Calculated properties

| formula | space group | case | functional | calculated lowest direct bandgap [eV] |
|---|---|---|---|---|
| HfSnO4(0 1 0) slab | Cmmm, no. 65 | 10.4 Å thick | r2SCAN+rVV10 | 2.098 |
| zinc-blende SiGe | F-43m | (110) surface, 11.8 Å film, hydrogen-capped | optB88-vdW | 1.124 |